formula; system; functional; remark; result
Au-doped Σ9 (114)[1-10] symmetric tilt grain boundary in bcc Mo; one segregated atom for every 0.84 nm² of boundary; RPBE; only its sign in r2SCAN was checked against measurements; Rice-Wang change in the work of separation per solute atom (negative if embrittling) (solute left where the cleavage finds it) -0.92 eV
Cl impurity at the Σ7 (321)[-111] symmetric tilt grain boundary of face-centered cubic Cu; one segregated atom for every 0.96 nm² of boundary; DFT (r2SCAN); only its sign was checked against measurements; "Rice-Wang change in the work of separation per solute atom (negative if embrittling) (solute left where the cleavage finds it) -2.59 eV; change in the work of separation per area (solute left where the cleavage finds it) -0.43 J/m²"
Ru segregated at the Σ3 (111)[1-10] symmetric tilt grain boundary in fcc Rh; one segregated atom for every 0.75 nm² of boundary; DFT (r2SCAN); "only its sign was checked against measurements; the host has moments that may be an artifact"; "Rice-Wang change in the work of separation per solute atom (negative if embrittling) (solute left where the cleavage finds it) 0.32 eV; change in the work of separation per area (solute left where the cleavage finds it) 0.07 J/m²"
C substituting for Si at the (110) twin boundary in MnP-type NiSi; one solute atom per 0.68 nm²; DFT (r2SCAN); "not checked against measurements; the fracture surfaces are metastable"; "Rice-Wang change in the work of separation per solute atom (negative if embrittling) (solute at its most stable site on either fracture surface) -1.06 eV; change in the work of separation per area (solute at its most stable site on either fracture surface) -0.25 J/m²; free-surface segregation energy from a substitutional site in bulk NiSi (negative if bound) (solute at its most stable site on either fracture surface) -1.58 eV"
C at the coincidence interface of Ru(0001) with bcc Ta(110); one solute atom per 0.76 nm², matched at 6:5 surface cells, rotated by 19.5°, Ta strained by 0.2% and -1.8%; DFT (r2SCAN); "this method missed its lab check; an idealized interface, with no sites tried inside the Ta; the conductor would break within itself first"; "Rice-Wang change in the work of separation per solute atom (negative if embrittling) (solute on the Ru fracture surface) 0.12 eV; change in the work of separation per area (solute on the Ru fracture surface) 0.03 J/m²"
tungsten at the coincidence-lattice interface between Ru(0001) and the Si-terminated (111) face of cubic 3C-SiC; A = 0.76 nm² per solute, coincidence lattice of 4:3 surface meshes, azimuthal rotation 30°, SiC strained by 1.4% and 1.4%; RPBE; "the same calculation in r2SCAN missed its lab check; an idealized interface, with no sites tried inside the SiC; includes a transfer of charge that parted faces wouldn't have"; Rice-Wang change in the work of separation per solute atom (negative if embrittling) (solute on the SiC fracture surface) 2.66 eV
Cl substituting for Si at the coincidence interface of B20 CoSi(001) with Ta-terminated WC-type TaN(0001); A = 1.54 nm² per solute, coincidence lattice of 8:21 surface meshes, azimuthal rotation 0°, TaN strained by -0.5% and -1.5%; RPBE; "the same calculation in r2SCAN missed its lab check; an idealized interface, with no sites tried inside the TaN; the interface was relaxed in a higher electronic state; the host has moments that may be an artifact; the conductor would break within itself first"; Rice-Wang change in the work of separation per solute atom (negative if embrittling) (solute on the CoSi fracture surface) -2.76 eV
S substituting for Co at the coincidence interface of Si-terminated CoSi2(111) with two sheets of graphene; one solute atom per 1.10 nm², matched at 3:7 surface cells, rotated by 10.9°, graphene strained by 0.1% and 0.1%; RPBE+D4; "the same calculation in r2SCAN missed its lab check; an idealized interface, with no sites tried inside the graphene"; Rice-Wang change in the work of separation per solute atom (negative if embrittling) (solute on the graphene fracture surface) 4.46 eV
sulfur at the coincidence-lattice interface of rhodium (111) with the oxygen-terminated (0001) face of α-quartz SiO2; A = 0.81 nm² per solute, coincidence lattice of 13:4 surface meshes, azimuthal rotation 13.9°, SiO2 strained by -1.5% and -1.5%; DFT (r2SCAN); "this method missed its lab check; an idealized interface, with no sites tried inside the SiO2; the host has moments that may be an artifact; the fracture surfaces are metastable; the bare oxygen-rich face may have a lower form"; "Rice-Wang change in the work of separation per solute atom (negative if embrittling) (solute on the Rh fracture surface) -3.01 eV; change in the work of separation per area (solute on the Rh fracture surface) -0.59 J/m²"
Mo substituting for Rh at the Σ5 (310)[001] symmetric tilt grain boundary in CsCl-type RhAl; one solute atom per 0.84 nm²; DFT (r2SCAN); not checked against measurements; "Rice-Wang change in the work of separation per solute atom (negative if embrittling) (solute at its most stable site on either fracture surface) 0.83 eV; change in the work of separation per area (solute at its most stable site on either fracture surface) 0.16 J/m²; free-surface segregation energy from a substitutional site in bulk RhAl (negative if bound) (solute at its most stable site on either fracture surface) 0.27 eV"
F segregated at the Σ5 (310)[001] symmetric tilt grain boundary in bcc W; one segregated atom for every 0.79 nm² of boundary; RPBE; only its sign in r2SCAN was checked against measurements; Rice-Wang change in the work of separation per solute atom (negative if embrittling) (solute left where the cleavage finds it) -4.15 eV
S substituting for Si at the (103)[010] symmetric tilt grain boundary in C11b WSi2; one solute atom per 1.00 nm²; RPBE; not checked against measurements; Rice-Wang change in the work of separation per solute atom (negative if embrittling) (solute at its most stable site on either fracture surface) -2.76 eV
C at the [1-100](11-23) STGB in hcp Ru (tilt axis [1-100], boundary plane (11-23)); one segregated atom for every 0.83 nm² of boundary; RPBE; only its sign in r2SCAN was checked against measurements; Rice-Wang change in the work of separation per solute atom (negative if embrittling) (solute at its most stable site on either fracture surface) -0.65 eV
In segregant at the N-terminated Cu(111)/WC-type TaN(0001) coincidence interface; A = 0.66 nm² per solute, coincidence lattice of 4:3 surface meshes, azimuthal rotation 30°, TaN strained by -0.6% and -0.6%; RPBE; "the same calculation in r2SCAN missed its lab check; an idealized interface, with no sites tried inside the TaN; the fracture surfaces are metastable"; Rice-Wang change in the work of separation per solute atom (negative if embrittling) (solute on the Cu fracture surface) -0.94 eV
NiAl (CsCl prototype), Σ3 (111)[1-10] symmetric tilt grain boundary, Ru on Ni site; one segregated atom for every 0.57 nm² of boundary; RPBE; not checked against measurements; Rice-Wang change in the work of separation per solute atom (negative if embrittling) (solute at its most stable site on either fracture surface) 0.02 eV
Cu on a grain-boundary Sc site in L12 Al3Sc (Σ11 symmetric tilt, plane (113), axis [1-10]); one segregated atom for every 1.11 nm² of boundary; DFT (r2SCAN); not checked against measurements; "Rice-Wang change in the work of separation per solute atom (negative if embrittling) (solute at its most stable site on either fracture surface) -0.18 eV; change in the work of separation per area (solute at its most stable site on either fracture surface) -0.03 J/m²; free-surface segregation energy from a substitutional site in bulk Al3Sc (negative if bound) (solute at its most stable site on either fracture surface) -1.30 eV"
Cu substituting for Sc at the coincidence interface of Al3Sc(111) with two sheets of graphene; one solute atom per 0.87 nm², matched at 3:16 surface cells, rotated by 30°, graphene strained by 1.8% and 1.8%; r²SCAN+rVV10; "the same calculation in r2SCAN missed its lab check; an idealized interface, with no sites tried inside the graphene"; "Rice-Wang change in the work of separation per solute atom (negative if embrittling) (solute on the Al3Sc fracture surface) 0.01 eV; change in the work of separation per area (solute on the Al3Sc fracture surface) 0.00 J/m²"
Cu segregated at the Σ5 (310)[001] symmetric tilt grain boundary in fcc Ir; one segregated atom for every 0.94 nm² of boundary; RPBE; only its sign in r2SCAN was checked against measurements; Rice-Wang change in the work of separation per solute atom (negative if embrittling) (solute left where the cleavage finds it) -0.29 eV
interstitial B at the metastable form of the Σ5 (310)[001] symmetric tilt grain boundary in θ-CuAl2; one segregated atom for every 0.91 nm² of boundary; DFT (PBEsol); not checked against measurements; Rice-Wang change in the work of separation per solute atom (negative if embrittling) (solute left where the cleavage finds it) 0.27 eV
interstitial O at the coincidence interface of tetragonal WSi2(110) with Ti-terminated TiN(111); A = 0.71 nm² per solute, coincidence lattice of 4:9 surface meshes, azimuthal rotation 0.2°, TiN strained by 1.2% and 0.4%; RPBE; "the same calculation in r2SCAN missed its lab check; an idealized interface, with no sites tried inside the TiN; the conductor would break within itself first"; Rice-Wang change in the work of separation per solute atom (negative if embrittling) (solute on the WSi2 fracture surface) -1.11 eV
C segregant at the Ti-terminated Ir(111)/TiN(111) coincidence interface; A = 1.02 nm² per solute, coincidence lattice of 16:13 surface meshes, azimuthal rotation 13.9°, TiN strained by 0.8% and 0.8%; DFT (PBEsol); "the same calculation in r2SCAN missed its lab check; an idealized interface, with no sites tried inside the TiN; the conductor would break within itself first"; Rice-Wang change in the work of separation per solute atom (negative if embrittling) (solute on the Ir fracture surface) -0.03 eV
interstitial oxygen at the coincidence interface joining Si-terminated CoSi2(111) and N-terminated WC-type TaN(0001); A = 0.86 nm² per solute, coincidence lattice of 7:12 surface meshes, azimuthal rotation 10.9°, TaN strained by -2.2% and -2.2%; RPBE; "the same calculation in r2SCAN missed its lab check; an idealized interface, with no sites tried inside the TaN; a lower structure may exist; the clean interface may be only metastable; the fracture surfaces are metastable; a lower, rearranged form isn't counted; the conductor would break within itself first"; Rice-Wang change in the work of separation per solute atom (negative if embrittling) (solute on the CoSi2 fracture surface) -0.39 eV
S on the Mo site at the (112)[1-10] symmetric tilt grain boundary in C11b MoSi2; one segregated atom for every 0.82 nm² of boundary; DFT (PBEsol); not checked against measurements; Rice-Wang change in the work of separation per solute atom (negative if embrittling) (solute at its most stable site on either fracture surface) -2.92 eV
interstitial H at the coincidence interface of B20 CoSi(001) with bcc Ta(110); one solute atom per 1.15 nm², with Ta strained 2.7% and -3.2% to fit a 6:15 surface-cell match at 1° rotation; DFT (PBEsol); "the same calculation in r2SCAN missed its lab check; an idealized interface, with no sites tried inside the Ta; the interface was relaxed in a higher electronic state; the conductor would break within itself first"; Rice-Wang change in the work of separation per solute atom (negative if embrittling) (solute on the CoSi fracture surface) 0.24 eV